DFT results

At the the study of adsorption in HSE06 (starting from r²SCAN's structures) level, the (0001) surface of Hf2AlN MAX phase [P63/mmc] shows an adsorption energy E_ads of N at the HSE06 level of -2.96 eV.